Calculated properties

[PBEsol] CoTa2O6 [P42/mnm]: net magnetic moment μ = 0.33 Bohr magnetons per atom
[PBEsol] MnCoAl2, thin (110)-oriented layer, thickness of about 8 Å, with substitution of the outermost Al by Ga: net magnetic moment μ = 0.75 Bohr magnetons per atom
[PBE] (001) FeB surface [Pnma, No. 62], slab thickness = 4.0 Å: net magnetic moment μ = 0.99 Bohr magnetons per atom
[WC] Zr4PtZn, thin (100)-oriented layer, ~11 Å thick ({001} of the parent tetragonal lattice), outermost Zr replaced by Ti: net magnetic moment μ = 0.15 Bohr magnetons per atom
[PBE] Au, thin (311)-oriented layer, thickness of about 12 Å, with substitution of the outermost Au by Fe: net magnetic moment μ = 0.65 Bohr magnetons per atom
[PBEsol] (100) orthorhombic LuCrO3 surface, slab thickness = 5.5 Å (remark: not the ground state): net magnetic moment μ = 0.60 Bohr magnetons per atom
[PBE] Fe4Ni [Fmmm, No. 69]: net magnetic moment μ = 2.12 Bohr magnetons per atom [measured: Fe0.8Ni0.2 (alloy): saturation moment per atom 2.22 μB]
[PBEsol] (100) Pd2Ni3 surface [C2/m, No. 12], slab thickness = 3.7 Å: net magnetic moment μ = 0.65 Bohr magnetons per atom
[PBE] L12 Fe3Ni [Pm-3m], (111) surface, 6.0 Å film: net magnetic moment μ = 2.15 Bohr magnetons per atom
[PBE] Fe2PtNi [Pmmm], (110) surface, 8.6 Å film: net magnetic moment μ = 1.70 Bohr magnetons per atom
[PBE] MnGa, thin (101)-oriented layer, approximately 9 Å thick, {111} in cubic notation, with tin replacing the outermost gallium: net magnetic moment μ = 1.30 Bohr magnetons per atom
[LDA (VWN)+U] scacchite (MnCl2) [R-3m], sheet, 1 layer (remark: not the ground state): net magnetic moment μ = 1.67 Bohr magnetons per atom
[PBE] PdNiAg2 [Pmmm, No. 47]: net magnetic moment μ = 0.11 Bohr magnetons per atom
[PBEsol] SrO, thin (001)-oriented layer, thickness of about 13 Å, with substitution of the outermost Sr by Mn: net magnetic moment μ = 1.00 Bohr magnetons per atom
[PBEsol] ThCr2Si2-type SrCo2P2 [I4/mmm], (101) surface, 3.5 Å film: net magnetic moment μ = 0.34 Bohr magnetons per atom
[PBE] (110) inverse Heusler Mn2CoSi surface, slab thickness = 7.9 Å (remark: doubtful): net magnetic moment μ = 1.15 Bohr magnetons per atom
[revPBE] Cu3Au-type MnNi3: net magnetic moment μ = 1.25 Bohr magnetons per atom [measured: saturation moment per atom 1.1 μB (Cu3Au type, 0 K, ordered state)]
[PBEsol] YMnAl, thin (100)-oriented layer, ca. 10 Å thick, in the ordered crystal's own setting: net magnetic moment μ = 0.84 Bohr magnetons per atom
[PBE+D3(BJ)] VSn2S6 [C2/m], sheet, 2 layers: net magnetic moment μ = 0.11 Bohr magnetons per atom
[LDA] (110) Eu2STe surface [P4/mmm, No. 123], slab thickness = 6.2 Å: net magnetic moment μ = 3.50 Bohr magnetons per atom
[PBE] PtNiGeSi, thin (110)-oriented layer, ~7 Å thick ({110} of the parent tetragonal lattice), outermost Ge replaced by V: net magnetic moment μ = 0.20 Bohr magnetons per atom
[PBEsol] (100) Cu2Sb-type MnAlGe surface, slab thickness = 9.6 Å: net magnetic moment μ = 0.75 Bohr magnetons per atom
[optB86b-vdW] H4MnO2BrCl [Cm] (remark: not the ground state): net magnetic moment μ = 0.56 Bohr magnetons per atom
[r²SCAN] MnFeSSe [Pmm2, No. 25], nanosheet, 1-layer (remark: doubtful): net magnetic moment μ = 0.99 Bohr magnetons per atom